According to DFT-PBEsol, CaAuPb2 (P4/nmm) has an atomic volume of 25.7 Å³/atom. At the rVV10 level, a free-standing 2D crystal of W2Se3Te (P2/m) (thickness of 2 layers) shows an orientationally averaged effective hole mass (harmonic average) of 0.969 mₑ. According to DFT-r2SCAN, InGa3N2Sb2(010) (Cm) (thickness t = 3.8 Å) has a VBM depth below vacuum of 5.30 eV. At the DFT-r2SCAN level, Cd4S3Se(110) (Pmn21) (thickness t = 10.9 Å) shows a calculated band gap of 2.00 eV. At the PET-MAD-S 1.6 (machine-learned potential) level, the (100) surface of Ti3AuAl2 (Cmmm) (3.9 Å film) shows an E_surf of 1.90 J m-2. According to MEAM (force field), Co6Pd (I4/mmm) has a lowest zone-center optical phonon frequency (negative if imaginary) of 85.08 cm-1. At the DFT-HSE06 level, BaPdSi3(100) (I4mm) (thickness t = 8.7 Å) shows a work function Φ of 3.57 eV. At the HSE06+D3(BJ) level, V2Sn3Se10 (C2/m) shows a net spin moment of 0.21 μB per atom. At the DFT-HSE06 level, Sc5PS4(010) (Immm) (thickness t = 10.3 Å) shows an average DOS within approximately ±0.2 eV of the Fermi level of 0.507 states/eV per atom. At the DFT-PBEsol level, a (100) film of PdCu3 (about 7 Å thick, with Cd for the outermost Cu) shows a calculated band gap of 0.00 eV. According to LAK, Ag2HgSiS3Te(010) (Cm) (thickness t = 11.9 Å) has a CBM depth below vacuum of 4.54 eV. At the HSE12 level, Y2ScAlO6(010) (P21/c) (thickness t = 5.5 Å) shows a calculated minimum vertical band gap of 4.993 eV. According to DFT-PBEsol, Ni3AgSn2Bi(010) (Cm) (thickness t = 4.2 Å) has an average DOS within approximately ±0.2 eV of the Fermi level of 0.897 states/eV per atom. At the SCAN level, TiNbAl6 (P4/mmm) (remark: doubtful: it includes the strain energy of another functional's geometry) shows a TiAl3–NbAl3 mixing energy (Pm-3m endmembers as reference) of -0.318 meV atom⁻¹. At the DFT-HSE06 level, Sn replacing Al in RuNiGaAl (Pmmm) (substituted fraction x = 1/8) shows a substitution energy E_sub of 2.16 eV. At the DFT-HSE06 level, Ti4Ru5Ga (P4/mmm) shows an average DOS within approximately ±0.4 eV of the Fermi level of 0.185 states/eV per atom. At the DFT-HSE06 level, Sc4BiTe2Se (P2/m) shows an average DOS within approximately ±0.4 eV of the Fermi level of 0.437 states/eV per atom. At the DFT-PBEsol level, Ga2SiS (I-42d) shows an elastic stiffness constant C33 of 102.8 GPa, an elastic stiffness constant C44 of 47.14 GPa, an isotropic Poisson ratio (VRH) of 0.266, a longitudinal wave speed cL in a polycrystal of 5.466 km s⁻¹, an aggregate shear-wave velocity VS of 3.086 km s⁻¹ and a θD from the mean sound velocity of 368.6 K. According to DFT-HSE06, Cd replacing Au in CsAuNH3 (C2/c) (substituted fraction x = 1/8) has a calculated occupied-unoccupied gap of 0.000 eV. According to r²SCAN+D3(BJ)+SOC, Sb replacing vanadium in VIr3 (Pm-3m) (substituted fraction x = 1/8) has an average DOS within approximately ±0.4 eV of the Fermi level of 0.572 states/eV per atom. According to LDA+SOC, Mn5Ga6(001) (Immm) (thickness t = 5.9 Å) has a net spin moment of 1.45 μB per atom. At the DFT-PBEsol level, Zr replacing W in HfNb3WC5 (R3m) (substituted fraction x = 1/4) shows an average DOS within approximately ±0.4 eV of the Fermi level of 0.304 states/eV per atom. According to r²SCAN+SOC, a neutral Pd-on-Y antisite in Y2PdAg (P4/mmm) (32-atom cell) has an average DOS within approximately ±0.4 eV of the Fermi level of 0.634 states/eV per atom. At the SevenNet-l3i5 (machine-learned potential) level, a neutral Hf vacancy defect in Hf2Co3Si4 (P21/c) (relative to the pure elements, supercell of 36 atoms) shows an E_f of 3.05 eV.